Computed values

With HSE06+rVV10 on r2SCAN+rVV10 geometries, we obtain for single Rh atom on suspended 1H-MoS₂ monolayer with a nearest opposite-face pair of S vacancies at 2% biaxial tension (adsorption minimum, periodically repeated 79-atom sheet) a highest occupied molecular orbital (HOMO) energy with respect to the vacuum on the atom's side of the sheet of -6.09 eV and an E_LUMO − E_vac (atom side) of -4.67 eV.